Simulation summary

HISS run on CoPt4Ni3Si8 (Pm) finished: N(E) within ~0.4 eV of EF = 0.173 states/eV per atom
r²SCAN run on TiMnSb (P4/nmm, no. 129) finished: N(E) within ~0.2 eV of EF = 0.455 states/eV per atom
vdW-DF2 run on Sc5IrNi4 (P4/mmm, no. 123), (110) surface plane, film thickness 8.8 Å finished: N(E) within ~0.2 eV of EF = 0.613 states/eV per atom
r²SCAN run on gadolinium aluminate (R-3c, no. 167) finished: largest single-site spin moment (m_max) = 6.757 Bohr magnetons [lab value: GdAlO3 (Pnma): ordered moment = 6.1 μB (for Gd, below 0.83 of the Néel temperature, neutron diffraction)]